{"formula": "non-crystalline Ta2O5 with 4.7 surface OH groups per square nanometer", "case": "H2 adsorbed on a full inhibitor layer of (dimethylamino)trimethylsilane (bound by SiMe3(NMe2) + H* → SiC3H9* + C2H7N; 3.9 per nm²), 1.27 nm² supercell", "xc": "transition-state theory on HSE06-D3(BJ)//r2SCAN+rVV10", "remark": "r2SCAN+rVV10 missed its lab check on layers' densities and losses; one patch of a glass that a learned potential made; the slab has a lower form", "log10 of the rate constant of molecular desorption in s⁻¹ (150 °C)": 12.4, "log10 of the rate constant of molecular desorption in s⁻¹ (250 °C)": 12.4, "log10 of the rate constant of molecular desorption in s⁻¹ (350 °C)": 12.3, "log10 of the rate constant of molecular desorption in s⁻¹ (450 °C)": 12.3}
{"formula": "pair of neutral N and Re atoms in vacuum", "case": "lowest electronic state found, unrestricted calculation", "xc": "scalar-relativistic r2SCAN", "expectation value of S² (0.5 Å apart)": 0.00, "expectation value of S² (0.6 Å apart)": 0.00, "expectation value of S² (0.7 Å apart)": 0.00, "expectation value of S² (0.8 Å apart)": 0.00, "expectation value of S² (0.9 Å apart)": 2.00, "expectation value of S² (1 Å apart)": 2.00}
{"formula": "non-crystalline SiO2 carrying 4.1 OH per nm² of surface", "case": "surface O atom (bonded to H and Si, and to Al of the adsorbate; donating an H bond to O; 1.3 Å below the adsorbate-free surface's top heavy atom) beside intact adsorbed AlEt3, areal coverage of 0.69 per square nanometer", "xc": "r2SCAN+rVV10", "remark": "one small patch, and a learned potential made the glass; the surface is metastable, as it has a lower form; at best metastable, as a reacted form is lower", "bond length O-H [Å]": 0.97, "bond length O-Si [Å]": 1.66, "bond length O-Al (to the adsorbate) [Å]": 2.01, "hydrogen-bond length from H to its acceptor (donated to O) [Å]": 2.17}
{"formula": "S occupying Al sites at a symmetric tilt boundary in CsCl-type RuAl (Σ = 5, boundary plane (310), tilt axis [001])", "case": "1.18 solutes per nm² of boundary", "xc": "r2SCAN + Landauer transport", "remark": "this method missed its lab check on pure metals' clean boundaries; may not be converged", "specific resistance added to the clean boundary's [fΩ m²]": 0, "specific resistance [fΩ m²]": 2.39, "mean electron reflection probability [%]": 75.8, "Landauer conductance per area [×10¹⁵ S/m²]": 0.3165}
{"formula": "an isolated pair of neutral Cl and Pd atoms", "case": "lowest electronic state found, positive if the Pd end is positive", "xc": "scalar-relativistic r2SCAN", "dipole moment (1.2 Å apart) [D]": 1.47, "dipole moment (1.3 Å apart) [D]": 1.72, "dipole moment (1.4 Å apart) [D]": 1.87, "dipole moment (1.5 Å apart) [D]": 2.01, "dipole moment (1.6 Å apart) [D]": 2.17, "dipole moment (1.8 Å apart) [D]": 3.11}
{"formula": "gas-phase ion-pair formation e⁻ + PH2(tBu) → PH2⁻ + tBu⁺ + e⁻", "xc": "r2SCAN-D4//ωB97X-D3(BJ)", "remark": "not checked against measurements", "thermochemical threshold energy at 0 K [eV]": 8.07}
{"formula": "amorphous indium gallium zinc oxide with an atomic ratio of In:Ga:Zn = 3:1:1", "case": "Zn atom (bonded to 3 O; to 4 O without the defect; 3.51 Å from the defect) at an O vacancy holding two H (charge +2; as one H on metal and a hydroxyl; the missing O was bonded to 1 In and 3 Zn; nearest metals In at 2.0 Å, Zn at 2.1 Å, Zn at 2.3 Å, Zn at 2.8 Å and Zn at 3.1 Å)", "xc": "DFT (r2SCAN)", "remark": "such values missed their lab check; a learned potential made the glass", "quadrupole coupling C_Q of ⁶⁷Zn [MHz]": 54.1, "field-gradient asymmetry η": 0.25}
{"formula": "an O vacancy with added 2 H near the interface of amorphous HfO2 on monolayer WSe2", "case": "2.0 Å into the amorphous HfO2 from interface 1", "xc": "HSE06+D3(BJ)", "remark": "one site in one model", "net spin moment (charge state +1) [μB]": 1, "largest Hirshfeld spin of one atom, on Hf (charge state +1) [μB]": 0.24}
{"formula": "graphite (0001) substrate", "case": "one impact of a neutral 5 eV Ar atom, target at 0 K, bombarded at 60° to the normal, line of incidence 1.62 and 0.99 Å from two C atoms in the top surface plane, depth zero at the highest host atom, negative on the vacuum side", "xc": "r2SCAN molecular dynamics", "remark": "one trajectory, not a mean", "depth of the projectile (at 1.3 fs) [Å]": -3.44, "depth of the projectile (at 15.6 fs) [Å]": -3.09, "depth of the projectile (at 28.6 fs) [Å]": -2.78, "depth of the projectile (at 41.6 fs) [Å]": -2.51, "depth of the projectile (at 57.2 fs) [Å]": -2.30, "depth of the projectile (at 72.8 fs) [Å]": -2.26}
{"formula": "cyclo[CCHCH2CHCHCH](ads) on Co(0001)", "xc": "r2SCAN+rVV10//rev-vdW-DF2", "remark": "the same calculation in rev-vdW-DF2 missed its lab check", "formation energy (against CH4(g) and H2(g)) [eV]": 6.73}
{"formula": "reaction MoO(acac)2(OH)* → MoO2(acac)2* + H* on Mo(110)", "case": "acac: acetylacetonate", "xc": "harmonic transition-state theory on optB88-vdW//rev-vdW-DF2", "remark": "the same calculation in rev-vdW-DF2 missed its lab check on barriers; the program warned about an electronic state", "log10 of the forward rate constant in s⁻¹ (200 °C)": 2.1, "log10 of the forward rate constant in s⁻¹ (300 °C)": 4.1, "log10 of the forward rate constant in s⁻¹ (400 °C)": 5.5}
{"formula": "amorphous In-Zn oxide (In:Zn = 1:5)", "case": "O atom (bonded to 3 In and 1 Zn; 2.77 Å from the defect) at an O vacancy (charge +2; the missing O was bonded to 3 In and 2 Zn; nearest metals In at 2.5 Å, In at 2.5 Å, Zn at 2.5 Å, In at 2.6 Å and Zn at 2.7 Å)", "xc": "DFT (r2SCAN)", "remark": "not checked against measurements; a learned potential made the glass; without the cell's charged background, about 0.2 eV higher per unit of positive charge; with the core hole its sign may differ", "initial-state O 1s binding-energy shift (relative to its element's mean in the defect-free film) [eV]": 0.20, "initial-state O 1s binding-energy shift (relative to the same atom without the defect) [eV]": 0.32}
{"formula": "amorphous-phase Ga2O3", "case": "O atom (bonded to 3 Ga at 1.83 to 1.98 Å), defect-free, melt-quenched sample 2", "xc": "LAK on r2SCAN geometries", "remark": "such values missed their lab check; a learned potential made the glass", "quadrupole coupling C_Q of ¹⁷O [MHz]": 5.04}
{"formula": "amorphous-phase InGaZnO4", "case": "O atom (bonded to 1 Ga and 3 Zn; 2.39 Å from the defect) at interstitial H (charge +1; as a hydroxyl; nearest metals Zn at 2.3 Å, Zn at 2.3 Å, Zn at 2.5 Å, In at 2.6 Å and Ga at 2.9 Å)", "xc": "LAK on r2SCAN geometries", "remark": "such values missed their lab check; a learned potential made the glass", "quadrupole coupling C_Q of ¹⁷O [MHz]": -1.45}
{"formula": "germanium (Ge)", "sg": "Fd-3m", "case": "under hydrostatic tension", "xc": "DFT (r2SCAN)", "volume change (at 12% mean linear strain) [%]": 40.5, "volume change (at 14% mean linear strain) [%]": 48.2, "volume change (at 16% mean linear strain) [%]": 56.1, "volume change (at 18% mean linear strain) [%]": 64.3, "volume change (at 20% mean linear strain) [%]": 72.8}
{"formula": "amorphous indium gallium zinc oxide with an atomic ratio of In:Ga:Zn = 1:2:1", "case": "O atom (bonded to 1 In, 1 Ga and 2 Zn at 1.82 to 2.30 Å), defect-free, melt-quenched sample 2", "xc": "LAK on r2SCAN geometries", "remark": "such values missed their lab check; a learned potential made the glass", "quadrupole coupling C_Q of ¹⁷O [MHz]": -3.21}
{"formula": "clean TiO2 anatase (101)", "case": "ordered monolayer of the thiol C12H26S (R-SH → RS* + H*, R = dodecyl, H* on a surface anion)", "xc": "BEEF-vdW on rev-vdW-DF2 geometries", "remark": "this kind of calculation missed its lab check; at one density or more, protons moved, so the layer isn't quite the equation's product", "packing density with the lowest energy per molecule (out of 2.58, 3.45 and 5.17) [molecules/nm²]": 2.58}
{"formula": "(Zn, Ti)-codoped w-AlN with Zn on 16.7% and Ti on 16.7% of cation sites", "case": "(0001) film, 0% biaxial strain, one Al32Zn8Ti8N48 SQS", "xc": "r2SCAN+rVV10", "remark": "not checked against measurements", "static permittivity perpendicular to c (at fixed strain)": 9.90, "static permittivity along c (at fixed strain)": 12.30}
{"formula": "gaseous Ir(PMe3)", "case": "name: (trimethylphosphine)iridium", "xc": "ωB97X-D3(BJ)", "zero-point energy [eV]": 3.143}
{"formula": "SiHCl2 adsorbed on the silicon-terminated (112) face of tetragonal MoSi2 already covered with 12.1 oxygen atoms per square nanometer", "case": "surface cell area 1.24 nm²", "xc": "RPBE//rev-vdW-DF2", "remark": "the same calculation in rev-vdW-DF2 missed its lab check on clean surfaces; the surface itself rearranges; the layer has a lower arrangement that the search missed; may include a further rebuilding of the surface", "formation energy (against HCl(g), SiH4(g) and H2(g)) [eV]": -0.83}
{"formula": "formation of Nb(N(CH3)2)Cl4 and SiH3Cl from NbCl5 and SiH3N(CH3)2 by gas-phase ligand exchange", "xc": "ωB97M-V//ωB97X-D3(BJ)", "Eckart tunneling factor at the highest transition state (100 °C)": 1, "Eckart tunneling factor at the highest transition state (200 °C)": 1, "Eckart tunneling factor at the highest transition state (300 °C)": 1, "Eckart tunneling factor at the highest transition state (400 °C)": 1}
{"formula": "single O atom adsorbed on free-standing puckered SnS monolayer", "xc": "r2SCAN+rVV10", "remark": "not checked against measurements", "binding energy of the free neutral atom to the sheet (positive if bound) [eV]": 3.98}
{"formula": "gaseous BiPh2", "case": "name: diphenylbismuth", "xc": "ωB97X-D3(BJ)", "Bi-C distance (center to ligand) [Å]": 2.213, "C-Bi-C angle [degrees]": 95}
{"formula": "(21-30) 180° domain wall in wurtzite AlP", "case": "IDB* structure, kink-kink separation 2.5 cells, kink-mediated wall motion using the existing kinks, ε_biax = -3% (⊥ polar axis)", "xc": "HSE06 on r2SCAN+rVV10 geometries", "remark": "not checked against measurements", "wall energy [mJ/m²]": 279.8, "barrier for the whole wall to move one step [mJ/m²]": 195.1}
{"formula": "monoclinic hafnium dioxide", "case": "complex formed by an Al-on-Hf substitution and an interstitial F atom, charge -1, spin 1/2, about C1 symmetry, nucleus: O with 1 O at 2.07 Å, 3 Hf at 2.19 to 2.24 Å and 1 F at 2.36 Å, part of the defect and with the most spin", "xc": "r2SCAN on HSE06 geometries", "remark": "this charge is never the stable one; in a test radical the isotropic part was over 25% off the all-electron value", "isotropic ¹⁷O hyperfine coupling a [MHz]": -88.4, "axial ¹⁷O hyperfine coupling b (A∥ = a + 2b) [MHz]": -94.4}
{"formula": "the aqueous cleavage of the Si-Si bond of SiH(SiH3)2-SiH3 (a cluster model of silicon) by NH3", "case": "3 further explicit waters, etchant at 1 mol/L, direct path with no adduct", "xc": "ωB97M-V/SMD//B3LYP-D4", "remark": "this method missed its lab check", "Gibbs energy barrier at 25 °C (largest rise from the reactants or any minimum reached first) [kJ/mol]": 150.5, "log10 of the Eyring rate per bond in s⁻¹ (25 °C, 1 mol/L of etchant)": -13.6, "log10 of the second-order Eyring rate constant per bond in L mol⁻¹ s⁻¹ (25 °C, dilute limit)": -13.6}
{"formula": "Si(111), with one H on each top Si atom", "case": "etch step (*Si)GeH2F + HCl(g) → *SiH + GeH2ClF(g) (HCl breaking the last Ge-Si back bond), 1.15 nm² cell", "xc": "RPBE//r2SCAN+rVV10", "remark": "r2SCAN+rVV10 missed its lab check on barriers", "activation barrier (from the adsorbed state) [eV]": 1.76, "transition-state energy (relative to the separated reactants) [eV]": 1.70, "reverse barrier (from the adsorbed products) [eV]": 2.07}
{"formula": "tungsten mononitride (WN)", "sg": "Pm-3m", "case": "Zn-on-N substitution", "xc": "PBEsol on r2SCAN geometries", "remark": "not checked against measurements", "solution energy (against bulk Zn and N2) [eV]": 3.42}
{"formula": "an isolated pair of neutral Ga and I atoms", "case": "lowest electronic state found, head-on collision, by centre-of-mass energy", "xc": "scalar-relativistic r2SCAN", "remark": "not checked against measurements", "distance of closest approach (at 1 eV) [Å]": 1.890, "distance of closest approach (at 3 eV) [Å]": 1.813, "distance of closest approach (at 10 eV) [Å]": 1.643, "distance of closest approach (at 30 eV) [Å]": 1.414, "distance of closest approach (at 100 eV) [Å]": 1.131, "distance of closest approach (at 300 eV) [Å]": 0.894}
{"formula": "amorphous indium gallium zinc oxide with an atomic ratio of In:Ga:Zn = 2:1:1", "case": "Zn atom (bonded to 5 O; to 4 O without the defect; 2.67 Å from the defect) at interstitial H (charge -1; as H on metal; nearest metals Zn at 1.7 Å, In at 1.9 Å, In at 2.6 Å, Zn at 2.7 Å and In at 3.0 Å)", "xc": "DFT (r2SCAN)", "remark": "not checked against measurements; a learned potential made the glass; usually not the lowest form at this charge; without the cell's charged background, about 0.2 eV higher per unit of positive charge; with the core hole its sign may differ", "initial-state Zn 1s binding-energy shift (relative to its element's mean in the defect-free film) [eV]": -0.03, "initial-state Zn 1s binding-energy shift (relative to the same atom without the defect) [eV]": -0.09}
{"formula": "bare NiAl(110)", "case": "Mo atom (bonded to 5 Cl, and to Ni of the surface) of intact adsorbed MoCl5, coverage 1.08 per nm²", "xc": "PBEsol ΔSCF on r2SCAN+rVV10 geometries", "remark": "not checked against measurements; may be in another magnetic state; about the mean of a spin-split line; less sure for a transition metal in a compound", "core-level Mo 3d5/2 binding-energy shift (relative to Mo bonded to 6 C in gaseous hexacarbonylmolybdenum, after adding the adsorbate-free surface's work function) [eV]": -1.97}
{"formula": "wurtzite-type AlN with yttrium substituted on 8.33% of the cation sites", "case": "zero pressure, single Al44Y4N48 SQS realization, lowest switching path found with all atoms free to move independently, 48 f.u.", "xc": "HSE06 on r2SCAN+rVV10 geometries", "remark": "not checked against measurements", "switching barrier [meV per formula unit]": 71.4}